Computed values

r2SCAN predicts that GeO₄Sr₂ in I4/mmm has a total magnetic moment per atom of 0.00 μB per atom.

r2SCAN predicts that AlCd₂Pt₅Si₇ in Cmm2 has a modulus of rigidity (G) of 45 GPa and a modulus of elasticity of 122 GPa.